DFT results

[vdW-DF2] GaGeMo6 [Pm-3, No. 200] (remark: doubtful: it includes the strain energy of another functional's geometry): enthalpy of mixing ΔH_mix from the Pm-3n end members Mo3Ge and Mo3Ga = -8.149 meV per atom